RbNaHg₂Br₆ [#148] / HSE06 / calculated smallest valence-to-conduction band separation at the same k-point: 3.26 eV / calculated band gap including spin-orbit coupling: 3.11 eV / calculated minimum vertical band gap in the presence of SOC: 3.12 eV
KCuMnCl₅ [#15] / r2SCAN+U+rVV10 / calculated smallest valence-to-conduction band separation at the same k-point: 0.14 eV
inverse spinel copper(II) gallate [#91] / r2SCAN+U / E_form: -1.8 eV atom⁻¹ [measured: CuGa2O4 (Fd-3m): formation enthalpy = -1228 kJ/mol (298 K)]
HfCu2Ga2 [I4/mmm] / r2SCAN / 4p-projected electron count per Ga site in the occupied bands: 2.7 / occupied Ga 4p band center relative to the Fermi level: -3.31 eV
cadmium hafnate [#62] / r2SCAN / average net Bader charge per Cd atom: 1.32 e / average net Bader charge per Hf atom: 2.73 e / average net Bader charge per O atom: -1.35 e
Y₅IrTe₄ [#139] / r2SCAN+rVV10 / perceptual lightness L*: 59 / CIELAB a*: -4 / CIELAB b* (+ yellow, − blue): -8 / C* (CIELAB color): 9
YbNiB₄ [#55] / r2SCAN / Ni-site Vzz: 4.14 ×10²¹ V/m² / asymmetry parameter of the electric field gradient at Ni: 0.22 / magnitude of the Ni quadrupole coupling constant: 16.2 MHz / Ni NQR frequency ν_NQR (highest line): 8.18 MHz
Mg₂AlSi [#11] / r2SCAN / DOS(EF): 0.23 per eV per atom
Al2Po3 [Imm2] / r2SCAN+rVV10 / a-axis hole effective mass: 0.22 mₑ / effective mass of holes in the c direction: 1.2 mₑ / hole eff. mass (b direction): 2.8 mₑ
Rb₄Ca₃H₁₀ [#139] / r2SCAN / minimum Ca–H interatomic distance: 2.25 Å / minimum Rb–H interatomic distance: 2.90 Å
Cd2SnO4 [Pbam] / r2SCAN / B/G: 2.96 / compressional wave velocity: 5.45 km/s / speed of sound (transverse waves): 2.63 km/s / average sound speed v_avg: 2.96 km/s / TD: 377 K / minimum lattice thermal conductivity κ_min: 1.1 W/(m K)
Zr2Pt9Ag [P4/mmm] / r2SCAN / 4d-projected electron count per Zr site in the occupied bands: 2.9 / occupied Zr 4d band center relative to the Fermi level: -3.71 eV / 5d-projected electron count per Pt site in the occupied bands: 9.0 / occupied Pt 5d band center relative to the Fermi level: -3.37 eV / 4d-projected electron count per Ag site in the occupied bands: 9.8 / occupied Ag 4d band center relative to the Fermi level: -4.26 eV
Ba3Zn10In [Immm] / r2SCAN / average net Bader charge per Ba atom: 1.15 e / average net Bader charge per Zn atom: -0.31 e / average net Bader charge per In atom: -0.37 e
SrIr4SnP2 [P4/mmm] / r2SCAN / average net Bader charge per Sr atom: 1.46 e / average net Bader charge per Ir atom: -0.56 e / average net Bader charge per Sn atom: 1.02 e / average net Bader charge per P atom: -0.12 e
Bi₄MnS₇ [#12] / r2SCAN / B/G: 1.66 / compressional wave velocity: 3.30 km/s / speed of sound (transverse waves): 1.91 km/s / average sound speed v_avg: 2.12 km/s / TD: 216 K / minimum lattice thermal conductivity κ_min: 0.47 W/(m K)
PtGaO₂ [#166] / r2SCAN / Im ε_inter at ħω = 3 eV: 5.6 / Im ε_inter at ħω = 5 eV: 1.8